DFT results

Compound  System  Theory  Remark  Phononic thermal conductivity at room temperature with 1 × 10¹⁷ defects per cubic centimeter [W/mK]  Lattice thermal conductivity at room temperature for a defect concentration of 1 × 10¹⁸ cm⁻³ [W/mK]  Lattice thermal conductivity (LTC) with 1 × 10^19 defects/cm^3 at room temperature [W/mK]  κ_ph (T = 300 K, N_def = 1 × 10²⁰ cm⁻³) [W/mK]
β-carborundum  Ca_Si, net charge: +1, unpaired electrons: 3, free-carrier scattering omitted  HSE06 (partly with r2SCAN force constants) + T-matrix and Boltzmann transport  the same calculation in r2SCAN missed its lab check on dopants that give free carriers; the defect's scattering is probably a little low; leaves out scattering by the defect's spin or reorientation; may not be converged in the phonon mesh; from a small supercell, whose images affect the defect strongly  537  508  383  162